Formula, Space group, Theory, Remark, Highest phonon wavenumber at q = 0 (without LO–TO splitting) [cm⁻¹]
GeSn6C, Pm, LDA, without LO-TO splitting, 567